First-principles data

Ga vacancy with 3 extra H atoms near the Al₂O₃/GaN(0001) interface, 0.8 Å into the GaN from interface 1, the Ga face, (0001), of GaN against Al2O3; r2SCAN (remark: one site in one model; this method missed its lab check); N-H bond length (charge state 0): 1.015 Å; harmonic N-H stretch wavenumber (charge state 0): 3506 cm-1; anharmonic N-H stretch wavenumber (charge state 0): 3359 cm-1; harmonic N-D stretch wavenumber (charge state 0): 2562 cm-1; anharmonic N-D stretch wavenumber (charge state 0): 2483 cm-1